r2SCAN+rVV10 predicts that Ir substituting for Co in TaCo2Al (Fm-3m) (1 in 16) has a density of electronic states g(E) within roughly 0.4 eV on either side of the Fermi level of 0.201 states/eV per atom, a spin polarisation near the Fermi level of 98.56 %, a net spin magnetization integrated over the cell of 16 μB and a maximum local spin moment of 1.255 μB.